We ran r²SCAN+rVV10 on one zinc atom on an unsupported 1T-HfS₂ monolayer with two sulfur vacancies, one on each side, at the closest possible distance (at the preferred binding site) and found that its vertical distance from the sheet midplane is 1.81 Å, its Bader charge of Zn is -0.06 e and its closest Zn–Hf distance is 2.93 Å.
When one Se atom on free-standing graphene with a divacancy whose 4 rim atoms each carry one H (at a site where it displaces an atom of the sheet) is calculated with r²SCAN+rVV10 (remark: bonds of the sheet break open), the distance d from the membrane midplane is 2.05 Å, the in-plane offset d_∥ relative to the defect center is 1.03 Å, the nearest-neighbor distance from guest Se to sheet H is 1.48 Å and the nearest-neighbor distance from guest Se to sheet C is 1.93 Å.
When single Nb atom on free-standing monolayer 1H-WSe₂ with a V_WSe6 vacancy complex (one W and its six Se neighbours missing) (at the site where it adsorbs) is calculated with r²SCAN+rVV10 (remark: this method missed its lab check), the vertical distance from the sheet midplane is 0.56 Å.
We ran r²SCAN+rVV10 on one niobium atom on an unsupported, defect-free monolayer of 1T-HfSe₂ (at the site where it adsorbs) (remark: this method missed its lab check) and found that its vertical distance from the sheet midplane is 2.34 Å.
When Pt on free-standing pristine 1L 1H-MoS₂ under +6% biaxial strain (tensile) (saddle-point geometry for through-sheet diffusion) is calculated with r²SCAN+rVV10, the vertical distance from the sheet midplane is 1.21 Å, the Bader charge of Pt is -0.13 e, the Hirshfeld spin population of Pt, N↑ − N↓ is 0.05 μB, the total magnetic moment is 2 μB, the closest Pt–S distance is 2.27 Å and the closest Pt–Mo distance is 2.50 Å.
When one titanium atom on an unsupported 1T-PtS₂ monolayer with two sulfur vacancies, one on each side, at the closest possible distance (at the preferred binding site) is calculated with r²SCAN+rVV10 (remark: a lower state that displaces an atom of the sheet isn't counted), the vertical distance from the sheet midplane is 0.76 Å, the Bader charge of Ti is 1.68 e, the closest Ti–S distance is 2.29 Å and the closest Ti–Pt distance is 2.31 Å.
When atomic selenium (one atom) on free-standing pristine ML 1H-WS₂ (at the point of landing) is calculated with r²SCAN+rVV10, the distance d from the membrane midplane is 3.61 Å, the Bader charge on Se is -0.09 e, the Se magnetic moment integrated in the PAW sphere is 0.00 μB, the nearest-neighbor distance from guest Se to sheet S is 2.10 Å, the displacement of the most displaced sheet atom is 0.05 Å and the total spin magnetic moment is 0.00 μB.
We ran r²SCAN+rVV10 on one N atom on suspended graphene with a hexagonal hexavacancy whose 6 edge carbons are substituted with O (at the point of landing) (remark: bonds of the sheet break open) and found that its distance d from the membrane midplane is 1.12 Å, its Bader charge on N is -1.36 e, its N magnetic moment integrated in the PAW sphere is 0.12 μB, its nearest-neighbor distance from guest N to sheet C is 1.33 Å, its displacement of the most displaced sheet atom is 0.96 Å and its total spin magnetic moment is 0.99 μB.
When one S atom on isolated graphene with one C6 ring removed and the dangling bonds of its 6 rim carbons each saturated by one H (translocation transition state) is calculated with r²SCAN+rVV10, the distance d from the membrane midplane is 1.08 Å, the Bader charge on S is -0.31 e, the S magnetic moment integrated in the PAW sphere is 0.00 μB, the nearest-neighbor distance from guest S to sheet C is 1.82 Å, the displacement of the most displaced sheet atom is 2.38 Å and the deformation energy E_def of the sheet is 3.62 eV.
We ran r²SCAN+rVV10 on one Cs atom on free-standing monolayer h-BN with a six-atom hole (one ring) (at the transition state for passing through) and found that its vertical distance from the sheet midplane is 0.03 Å, its Bader charge of Cs is 0.82 e, its Hirshfeld spin population of Cs, N↑ − N↓ is 0.12 μB, its total magnetic moment is 1 μB, its closest Cs–N distance is 2.87 Å and its closest Cs–B distance is 3.03 Å.
When one Si atom on free-standing graphene with a divacancy rebuilt as three pentagons and three heptagons (translocation transition state) is calculated with r²SCAN+rVV10 (remark: bonds of the sheet break open), the distance d from the membrane midplane is 1.06 Å, the Bader charge on Si is 2.00 e, the Si magnetic moment integrated in the PAW sphere is 0.00 μB, the nearest-neighbor distance from guest Si to sheet C is 1.86 Å, the displacement of the most displaced sheet atom is 0.83 Å and the deformation energy E_def of the sheet is 7.15 eV.
When one Ar atom on free-standing graphene with a 16-atom hole (four rings, fused as in pyrene) whose 10 rim atoms are replaced by O (physisorbed configuration) is calculated with r²SCAN+rVV10, the distance d from the membrane midplane is 1.55 Å, the in-plane offset d_∥ relative to the defect center is 1.67 Å, the Bader charge on Ar is 0.00 e, the nearest-neighbor distance from guest Ar to sheet O is 3.42 Å, the displacement of the most displaced sheet atom is 0.00 Å and the total spin magnetic moment is 0.00 μB.
When one Ca atom on free-standing graphene with a six-atom hole (one ring) whose 6 rim atoms each carry one F (at the transition state for passing through) is calculated with r²SCAN+rVV10, the vertical distance from the sheet midplane is 0.94 Å, the Bader charge of Ca is 1.69 e, the closest Ca–F distance is 2.12 Å and the sheet deformation energy is 1.51 eV.
We ran r²SCAN+rVV10 on one B atom on free-standing monolayer h-BN with a four-atom hole (one N and its three neighbours) whose 6 rim atoms each carry one H (at the point of landing) (remark: bonds of the sheet break open) and found that its distance d from the membrane midplane is 1.22 Å, its Bader charge on B is 0.67 e, its B magnetic moment integrated in the PAW sphere is 0.34 μB, its nearest-neighbor distance from guest B to sheet N is 1.37 Å, its shortest distance from the guest B to the sheet's B is 1.66 Å and its displacement of the most displaced sheet atom is 2.60 Å.
We ran r²SCAN+rVV10 on one tantalum atom on an unsupported 1T-SnS₂ monolayer with two sulfur vacancies, one on each side, at the closest possible distance (saddle-point geometry for through-sheet diffusion) and found that its vertical distance from the sheet midplane is 1.28 Å and its Hirshfeld spin population of Ta, N↑ − N↓ is 0.29 μB.
When Ga adatom on freestanding 1H-MoS₂ (monolayer) with one Mo atom substituted by Re (saddle-point geometry for through-sheet diffusion) is calculated with r²SCAN+rVV10, the vertical distance from the sheet midplane is 0.79 Å, the Bader charge of Ga is 0.86 e, the Hirshfeld spin population of Ga, N↑ − N↓ is 0.00 μB, the total magnetic moment is 0.0 μB, the closest Ga–S distance is 2.12 Å and the closest Ga–Re distance is 2.32 Å.